{"formula": "neptunium(III) iodide", "sg": "Cmcm, no. 63", "xc": "HISS", "calculated band gap [eV]": 2.75}